DFT results

1. gas-phase dissociative ionization e⁻ + RhCp(CO)(OH2) → RhCp(CO) + H2O⁺ + 2 e⁻: B2GP-PLYP-D3(BJ)//ωB97X-D3(BJ) (remark: not checked against measurements; a ground state's spin is unsure) reaction threshold energy from thermochemistry at 0 K 13.27 eV
2. the reaction NH* → H* + N* on Si-terminated CoSi2(111): harmonic transition-state theory on RPBE//rev-vdW-DF2 (remark: the surface itself rearranges) log10 of the site-normalized backward rate constant in s⁻¹ at unit coverages, 300 °C 5.9
3. monoclinic HfO2 in P2_1/c, Co interstitial (Co_i), net magnetization 2 μB (q = +1), 1 μB (q = 0), metastable geometry for q = +1: HSE06 hybrid DFT (remark: the host also self-traps holes; such values missed their lab check) full width at half maximum of the emission band at 0 K for hole capture at charge 0 0.47 eV
4. Hg2Na in P6/mmm, crystal structure from r2SCAN: r2SCAN + Boltzmann transport with a constant mean free path (remark: this method missed its lab check; the lattice has imaginary phonons at 295 K in one or more functionals; a component's sign depends on the scattering that is assumed; the bands' parts of the mean Hall coefficient nearly cancel, so unequal scattering could change even its sign) ordinary low-field Hall coefficient RH for B ∥ a at 295 K (negative for electrons) -0.776 ×10⁻¹⁰ m³/C, ordinary weak-field Hall coefficient at 295 K with the field along the c axis (negative for electron-like carriers) 0.544 ×10⁻¹⁰ m³/C, directional mean of the ordinary Hall coefficient for ωcτ ≪ 1 at 295 K (RH < 0 for electrons) -0.336 ×10⁻¹⁰ m³/C
5. Al3Ni2 in P-3m1, complex of one Ni atom on an Al site and one Al vacancy: DFT (PBEsol) (remark: the same calculation in r2SCAN missed its lab check on diffusion in compounds; its lowest form is Ni vacancy plus 2 × Ni on Al's site; a lower path may exist) migration barrier along the c axis relative to the lowest metastable state on the path 1.13 eV, saddle-point energy relative to the unreconstructed defect, along c 1.19 eV
6. the reaction CH2NH2* → CH2* + NH2* on Si-terminated NiSi2(111): harmonic transition-state theory on RPBE//rev-vdW-DF2 log10 k_fwd (s⁻¹) at 200 °C 1.8, log10 k_fwd (s⁻¹) at 300 °C 3.7, log10 k_fwd (s⁻¹) at 400 °C 5.0, log10 of the site-normalized backward rate constant in s⁻¹ at unit coverages, 300 °C 1.4
7. the gas-phase reaction PtI2 → PtI + I: r2SCAN+rVV10//PBE0-D3(BJ) (remark: not checked against measurements; spin-orbit coupling is treated only roughly) ΔrH(298 K) 272.9 kJ mol⁻¹
8. Rh(111) under a methylated silica monolayer that faces it with 2 metal-bound oxygens and 2 hydroxyl groups per Si8O12 cell, model low-k film: RPA (remark: not checked against measurements; an idealized interface; sensitive to the k-points) energy gained as the hydroxylated monolayer bonds to the metal and releases H2 (positive if favorable) 0.122 J/m²
9. amorphous In-Ga-Zn oxide (In:Ga:Zn = 2:1:2), O atom (bonded to 1 Ga and 3 Zn; 2.84 Å from the defect) at an O vacancy (charge 0; the missing O was bonded to 1 In, 1 Ga and 2 Zn; nearest metals Zn at 1.6 Å, Ga at 1.8 Å, Zn at 1.8 Å, In at 2.9 Å and Zn at 3.4 Å): HSE06 on r2SCAN geometries (remark: such values missed their lab check; a learned potential made the glass) ¹⁷O quadrupolar coupling constant C_Q -3.03 MHz
10. N at the Σ3 (111)[1-10] symmetric tilt grain boundary in bcc W, one solute atom per 0.70 nm²: DFT (PBEsol) (remark: the same calculation in r2SCAN missed its lab check) minimum segregation energy over all sites, relative to an interstitial site in bulk W (negative if bound) -3.17 eV
11. reaction Mo(CH2CHCH2)Cp(CO)2* + O* → Mo(CH2CHCH)Cp(CO)2* + OH* on Mo(110): r2SCAN+rVV10//rev-vdW-DF2 (remark: this method puts whole depositions too far uphill) ΔE_rxn (species adsorbed separately) 0.00 eV
12. slab model of the monoclinic ZrO2 (001) surface (P21/c, free-standing, 6 cation layers), 1 O adsorbed as peroxide per 27 Å² cell on each surface: PBEsol on r2SCAN+rVV10 geometries (remark: not checked against measurements) surface energy per unit area (mean of both faces, relative to the crystal and free O2 at 0 K) 1.51 J m⁻², ΔE vs. bulk m-phase (P21/c) and free O2 at 0 K 422.3 meV per cation, adsorption energy per O atom as peroxide, relative to the bare film and O2 (negative if favorable) -0.058 eV, absolute electrostatic potential energy difference between the vacuum regions on either side of the slab 0.01 eV
13. ordered Hf0.5Zr0.5O2 in Pc, Ga interstitial (Ga_i), ordered alloy, at the energy minimum of the migration path: HSE06 hybrid DFT (remark: a rival form or path lies close; not checked against measurements) lowest eigenvalue of the elastic dipole tensor in charge state +1, with the Fermi level at the VBM (positive for lattice expansion) 15.6 eV, middle principal elastic dipole moment at charge +1, Fermi level at VBM (sign convention: positive expands the crystal) 17.3 eV, maximum eigenvalue of the elastic dipole tensor Pij for q = +1 and EF = E_VBM (positive = expansive) 21.1 eV
14. amorphous mixed oxide of indium, gallium and zinc in the atomic proportions 1:1:2, In atom (bonded to 6 O; to 5 O without the defect; 3.82 Å from the defect) at interstitial H (charge -1; as H on metal; nearest metals Zn at 1.5 Å, In at 2.0 Å, In at 3.3 Å, Zn at 3.6 Å and In at 3.7 Å): HSE06 on r2SCAN geometries (remark: such values missed their lab check, which had only other elements; a learned potential made the glass; usually not the lowest form at this charge; includes a lasting rearrangement of the glass) C_Q(¹¹⁵In) -285 MHz
15. the gas-phase dissociative electron attachment e⁻ + ZrH(NHMe)3 → ZrH(NHMe)2 + NHMe⁻: B2GP-PLYP-D3(BJ)//ωB97X-D3(BJ) (remark: not checked against measurements) reaction threshold energy from thermochemistry at 0 K 3.82 eV
16. polar orthorhombic (Pca21) ZrO2 with Ti on 6.25% of the cation sites, (111) film at -3% biaxial strain, one quasi-random Zr30Ti2O64 cell: r2SCAN+rVV10 mean net Bader charge of Ti 2.35 e, mean net Bader charge of Zr 2.68 e, mean net Bader charge of O -1.33 e
17. non-crystalline Ga-Zn oxide of metal composition Ga:Zn = 5:1, Ga atom (neighbours O at 1.80, 1.84, 1.89 and 1.91 Å; nearest metal Ga at 2.88 Å; 3.98 Å from the defect) at interstitial H (charge 0; as H on metal; nearest metals Zn at 1.9 Å, Ga at 1.9 Å, Ga at 2.2 Å, Ga at 2.9 Å and Zn at 2.9 Å): r2SCAN meta-GGA (remark: a learned potential made the glass; this form is never the stable one in HSE06) spin-up minus spin-down s-electron count in the atomic PAW sphere 0.002 electrons, p contribution to the atom's net spin in its projector augmented-wave (PAW) sphere 0.005 electrons, net spin of d character in the atom's projector augmented-wave sphere 0.003 electrons
18. clean TiN(100), reaction [C2H5S]* + Ru(tmm)(CO)3 → [C2H5S]Ru(tmm)(CO)2* + CO (Ru(tmm)(CO)3 = tricarbonyl(trimethylenemethane)ruthenium) at a full inhibitor layer of ethanethiol (bound by EtSH → C2H5S* + ½ H2; 5.0 per nm²), less one molecule per cell,, surface cell area 1.78 nm², p = 10 Pa: transition-state theory on optB88-vdW//r2SCAN+rVV10 (remark: not checked against measurements; an unconfirmed saddle; the separated products may be too high; with estimated vibrations) log10(net TOF / s⁻¹) at 150 °C, without competing reactions -8.4, log10(net TOF / s⁻¹) at 250 °C, without competing reactions -7.2, log10(net TOF / s⁻¹) at 350 °C, without competing reactions -6.4
19. the gas-phase dissociation Ru(acac)2(CO)2 → Ru(acac)(CO)2 + acac, acac: acetylacetonato: r2SCAN-D4//ωB97X-D3(BJ) (remark: not checked against measurements) bond dissociation energy at 0 K 3.28 eV
20. wurtzite AlN in P63mc, Ru on Al's site: DD-RSH-CAM (remark: less sure for a partly filled d or f shell) E(0/1-) - E_VBM 3.70 eV, E_CBM - E(0/1-) 2.70 eV, E(1-/2-) - E_VBM 5.00 eV, E_CBM - E(1-/2-) 1.39 eV
21. diamond (C), complex formed by a substitutional N dopant and a monovacancy (N_C–Va_C), lowest-energy structure taken separately for each charge: HSE06 hybrid DFT E(0/1-) - E_VBM 2.61 eV, rate of change with pressure of ET − EV for the (0/-1) level -1 meV/GPa, pressure coefficient of the (0/-1) transition level relative to the conduction band, as depth below the CBM 6 meV/GPa
22. gaseous Cp, name: cyclopentadienyl radical: ωB97M-V without VV10//ωB97X-D3(BJ) (remark: not checked against measurements) static isotropic electronic polarizability α_iso 8.42 Å3
23. a-TiO2 with an OH site density of 4.1 sites/nm², reaction C4H12NSi* + H2O → C4H13NOSi + H* at a full inhibitor layer of bis(dimethylamino)dimethylsilane (bound by SiMe2(NMe2)2 + H* → SiC4H12N* + C2H7N; 2.0 per nm²), surface cell area 1.46 nm², p = 10 Pa: transition-state theory on rev-vdW-DF2//r2SCAN+rVV10 (remark: r2SCAN+rVV10 missed its lab check on layers' densities and losses; one patch of a glass that a learned potential made; with estimated vibrations) log10 of the rate constant from the adsorbed state in s⁻¹ at 250 °C 1.4
24. h-BN in P6_3/mmc, Ag interstitial (Ag_i): G0W0@r2SCAN + r2SCAN+rVV10 relaxation energies (remark: a lower state may be missing; less sure for a partly filled d or f shell; the host's gap may be too narrow; not converged with the cell's size; not checked against measurements) E(1+/0) - E_VBM 4.37 eV, E(0/1-) - E_VBM 4.70 eV
25. superlattice of alternating (001) layers of rock-salt SrO and BaO, P4/nmm phase, 2/2 cation-layer periodicity, no external stress: r2SCAN+rVV10 (remark: not checked against measurements) oxygen character of the valence-band-edge states 0.85, barium character of the valence-band-edge states 0.14, proportion of the conduction band edge derived from barium states 0.66, proportion of the conduction band edge derived from strontium states 0.31
26. fluorine incorporated in place of oxygen in an amorphous In-Ga-O network (In-to-Ga ratio of 1 to 2), O site originally coordinated by two Ga (1.81, 1.86 Å) and one In (2.06 Å), Fermi level at the CBM, referenced to ½F2 and ½O2: DD-PBE0 (remark: a learned potential made the glass; not checked against measurements; one site in one model; the ion has left its site, so it's more like an interstitial near a neutral vacancy) energy required to form the defect in charge state -1 0.13 eV
27. alpha-Al2O3 in R-3c, Al-site Sb (Sb_Al), lowest-energy structure taken separately for each charge: HSE06 hybrid DFT (remark: the supercell may bias an open shell's anisotropy; not checked against measurements) lowest eigenvalue of the elastic dipole tensor in charge state -1, with the Fermi level at the VBM (positive for lattice expansion) 16.1 eV, middle principal elastic dipole moment at charge -1, Fermi level at VBM (sign convention: positive expands the crystal) 36.5 eV, maximum eigenvalue of the elastic dipole tensor Pij for q = -1 and EF = E_VBM (positive = expansive) 36.5 eV
28. Au substituting for Si at the Σ7 (321)[-111] symmetric tilt grain boundary in diamond-cubic Si, most stable site, charge 0, one solute atom per 1.66 nm²: r2SCAN meta-GGA minimum Au-Si distance from the solute 2.36 Å, Bader charge on the Au solute atom -1.23 e, Hirshfeld magnetic moment on the Au solute atom 0.15 Bohr magnetons, Voronoi cell volume of the Au solute 20.5 Å3
29. gaseous VI4, name: vanadium tetraiodide: CCSD(T)//ωB97X-D3(BJ) (remark: not checked against measurements; a large triples correction) ionisation energy (vertical) 7.62 eV, adiabatic ionization energy 7.78 eV, adiabatic electron affinity (AEA) 3.82 eV
30. isolated neutral Ba–Ir diatomic system, lowest electronic state found, unrestricted calculation: scalar-relativistic r2SCAN expectation value of the total spin-squared operator S² at r = 0.4 Å 0.76, expectation value of the total spin-squared operator S² at r = 0.45 Å 3.76, expectation value of the total spin-squared operator S² at r = 0.5 Å 3.76, expectation value of the total spin-squared operator S² at r = 0.6 Å 3.76, expectation value of the total spin-squared operator S² at r = 0.7 Å 3.76, expectation value of the total spin-squared operator S² at r = 0.8 Å 3.76
31. amorphous InGaZnO4 (a-InGaZnO4), In atom (with a share of the trapped electrons; neighbours O at 2.13, 2.13, 2.15 and 2.34 Å; nearest metal In at 2.92 Å; 5.3 Å from the defect) at interstitial H (charge -1; as a hydroxyl; nearest metals Zn at 2.4 Å, Ga at 2.6 Å, In at 2.6 Å, In at 2.9 Å and Zn at 3.2 Å): r2SCAN ΔSCF (remark: not checked against measurements; a learned potential made the glass; it may ionize in a larger cell; metals trap two of the electrons, and in HSE06 such forms are almost never as stable as charge +1; includes a lasting rearrangement of the glass; without the cell's charged background, about 0.2 eV higher per unit of positive charge) In 3d core-level binding energy shift relative to the In average in the defect-free film -0.22 eV
32. MgO, complex formed by Mg-site B and a vacant Mg site (B_Mg–Va_Mg), lowest-energy structure taken separately for each charge: HSEsol (remark: the supercell may bias an open shell's anisotropy; not checked against measurements) algebraically smallest eigenvalue of Pij, the elastic dipole tensor, in the 0 charge state (positive if the crystal expands) -3.2 eV, second-largest principal component of the elastic dipole tensor for charge state 0 (positive if the defect expands the lattice) 0.0 eV, elastic dipole tensor, max. principal value (q = 0, > 0 for expansion) 5.8 eV